Calculated properties

When bis(ethylbenzene)molybdenum adsorbed on a full inhibitor layer of butanal (bound by butanal → C4H7O* + ½ H2; 5.9 per nm²) on bare (110) face of molybdenum (1.54 nm² supercell) is calculated with r2SCAN+rVV10 (remark: not checked against measurements), the adsorption energy for molecular (undissociated) adsorption, negative if favorable is -0.67 eV.

We ran harmonic transition-state theory on optB88-vdW//rev-vdW-DF2 on the reaction AlHI* → AlI* + H* on Cu(111) (remark: the same calculation in rev-vdW-DF2 missed its lab check on barriers) and found that its base-10 logarithm of the per-site reverse rate constant in s⁻¹ at 300 °C and unit coverages is 10.9.

We ran r2SCAN on the Pca21-Hf0.5Zr0.5O2 90° domain wall (head-to-tail, (101) plane) (a twin that exchanges a and c, by the operation (c,b,a), cations ordered in planes that alternate along b) (remark: not checked against measurements) and found that its DW energy is 367.3 mJ/m², its Eb for whole-wall migration by one step, oxygen staying within its cation tetrahedron is 138.4 mJ/m² and its difference in polarization between the two sides of the wall, O staying in its cation tetrahedron is 72.2 μC cm⁻².

We ran r2SCAN+rVV10 on Ru(EtCp)2 adsorbed on bare Cu2O(111) (adsorbed as the whole molecule, 0.81 per square nanometre) (remark: the surface is metastable, as it has a lower form) and found that its shortest C(adsorbate)-Cu(surface) bond length is 2.11 angstrom, its largest adsorption-induced change in C-C bond length is 0.052 angstrom and its largest change in d(Ru–C) from the free to the adsorbed molecule is 0.023 angstrom.

We ran PBEsol on the band of the Si-H stretch of SiH bonded to Ge and two Si (one mode per cell) at the reacting site after the step Cl* + H* → HCl(g) (at two bonded surface atoms (Si-Cl and Ge-H)) on otherwise hydrogen-covered silicon (110) face (cell area 1.3 nm²) (remark: not checked against measurements; the product may have lower forms) and found that its IR band intensity per simulation cell (electric field along the surface normal) is 6.7 km/mol.

We ran r2SCAN-D4//ωB97X-D3(BJ) on gaseous Ti(NH2) (name: amidotitanium) (remark: the doublet is spin-contaminated, so the true gap may differ much) and found that its ΔE_elec (doublet − quartet) is 0.42 eV.

We ran PBEsol on r2SCAN geometries on Au migration by the vacancy mechanism in NiAl in Pm-3m (on Ni's site, paired with a vacancy of Ni) (remark: not checked against measurements; an upper bound; activation energies built on it missed their lab check) and found that its 3D migration barrier is 2.63 eV and its maximum saddle-point energy of the dopant-moving jumps, with the lowest dopant–vacancy pair as zero is 2.19 eV.

We ran rev-vdW-DF2//r2SCAN+rVV10 on the reaction Al(CO)2* + 3 F* → Al vacancy + AlF3(CO)2(g) at a top Al atom (originally bonded to 4 F and 2 O) on amorphous AlOF (for a reconstructed variant of the surface, lateral cell area 1.39 nm²) (remark: not checked against measurements; a state may be metastable; one site of one small amorphous model) and found that its E_des of the etch product is 2.62 eV.